Calculated properties

Compound & Space group & System & Theory & Remark & Result \\
\hline
GePdPtSi & Pm & - & AM05 & - & density of states within about 0.2 eV of the Fermi energy 0.262 states/eV per atom \\
AuAgZn6 & R-3m & at 7.5 GPa & DFT-PBE & - & density of states within about 0.2 eV of the Fermi energy 0.190 states/eV per atom \\
AuLa & Cmcm & at 0.5 GPa & DFT-PBE & - & density of states within about 0.2 eV of the Fermi energy 0.720 states/eV per atom; mean Fermi velocity ⟨vF⟩ 4.412 10⁵ m/s \\
Pt3Se4Te2 & P-3m1 & - & DFT (LDA) & doubtful: the k-mesh, or the interpolation on it, may be too coarse & density of states within about 0.2 eV of the Fermi energy 0.317 states/eV per atom \\
Al2O6PbSr & P4/mmm & at 12 GPa & DFT-PBEsol & - & density of states within about 0.2 eV of the Fermi energy 0.456 states/eV per atom \\
Cu3InO2 & R-3m & -0.8% biaxial strain in the (0001) plane & DFT-PBEsol & - & density of states within about 0.2 eV of the Fermi energy 0.083 states/eV per atom; ΔE vs. the undeformed cell 0.442 meV atom⁻¹; half-trace of the in-plane stress tensor (compression negative) -0.460 GPa \\
Ru3Ta & Pm-3m & +1% uniaxial strain along [110] & vdW-DF-C09 & - & density of states within about 0.2 eV of the Fermi energy 1.103 states/eV per atom; mean Fermi velocity ⟨vF⟩ 4.882 10⁵ m/s \\
As3BiIn3P & Amm2 & on the lattice of TlIn3PAs3 & PBE+D3(BJ) & - & density of states within about 0.2 eV of the Fermi energy 0.213 states/eV per atom \\
GeNi4Si3 & Pm & +3% biaxial strain in the (001) plane & AM05 & - & density of states within about 0.2 eV of the Fermi energy 0.278 states/eV per atom \\
CdO & P4/nmm & on the lattice of SnO & DFT-PBEsol & - & density of states within about 0.2 eV of the Fermi energy 0.609 states/eV per atom \\
AsGa3InN3 & P3m1 & - & AM05 & - & density of states within about 0.2 eV of the Fermi energy 0.115 states/eV per atom \\
AsScSe2Te2 & P-6m2 & - & rev-vdW-DF2 & - & density of states within about 0.2 eV of the Fermi energy 0.763 states/eV per atom \\